Simulation summary

Within DFT (r2SCAN), an In atom (bonded to 6 O; 3.50 Å from the defect) at an O vacancy (charge 0; the missing O was bonded to 2 In and 2 Zn; nearest metals In at 1.7 Å, Zn at 1.8 Å, In at 2.4 Å, Ga at 3.0 Å and Zn at 3.5 Å) in a-InGaZnO4 (remark: such values missed their lab check, which had only other elements; a learned potential made the glass; includes a lasting rearrangement of the glass) is found to have a ¹¹⁵In nuclear quadrupole coupling constant (C_Q) of 266 MHz and a η (EFG) of 0.77.